Calculated properties

When 1T-PtS2 [P-3m1] is calculated with DFT (r2SCAN), the hole mass (harmonic mean over directions) is 0.560 m_e.

We ran ADP (force field) on Nb (+0.8% equibiaxial strain in (110)) and found that its energy relative to the unstrained cell is 1.580 meV/atom and its mean in-plane stress, positive in tension is 1.761 GPa.

When Ba$_2$Ag$_2$Bi$_2$Se$_3$S$_3$ [Pm, no. 6] is calculated with DFT (PBEsol), the volume is 26.8 Å³/atom.

When Co$_3$Cu [P$\bar{6}$m2, no. 187] (-0.8% equibiaxial strain in (0001)) is calculated with DFT-LDA, the net moment is 1.13 μB/atom.

We ran DFT (r2SCAN) on ZrNb2Mn3 [I4/mmm] and found that its density is 8.296 g/cm³, its mean distance to the nearest neighbour is 2.663 Å, its lattice constant a is 4.367 Å, its lattice constant c is 18.55 Å and its mean distance from the Zr site to its 8 nearest neighbours is 2.690 Å.

When As$_3$AuO$_6$ [C2/m, no. 12] (external pressure of 2 GPa) is calculated with DFT (r2SCAN), the onset of strong absorption (10 per μm) is 3.253 eV, the reflectance at 589 nm is 17.56 %, the refractive index at 589 nm is 2.441, the extinction coefficient at 589 nm is 0.053, the refractive index at 193 nm is 2.006 and the extinction coefficient at 193 nm is 1.017.

When C$_{22}$H$_{12}$N$_2$O$_2$S [P$\bar{1}$, no. 2] (external pressure of 1 GPa) is calculated with rVV10 (remark: without LO-TO splitting), the top optical phonon is 3186 cm-1.

When ZrFeRhGa [F$\bar{4}$3m, no. 216] is calculated with DFT-LDA, the density of states within about 0.2 eV of the Fermi level is 0.183 states/eV per atom and the mean Fermi velocity is 2.847 10⁵ m/s.